Crystal & Case & Method & Remark & Quadrupole coupling C_Q of ¹⁷O [MHz] & Field-gradient asymmetry η \\
\hline
amorphous InGaZnO4 (a-InGaZnO4) & O atom (bonded to 2 In, 1 Ga and 1 Zn; 3.01 Å from the defect) at interstitial H (charge -1; as H on metal; nearest metals Zn at 1.6 Å, Ga at 1.7 Å, Zn at 3.0 Å, Zn at 3.2 Å and Ga at 3.3 Å) & r²SCAN & such values missed their lab check; a learned potential made the glass; usually not the lowest form at this charge & -3.09 & 0.38 \\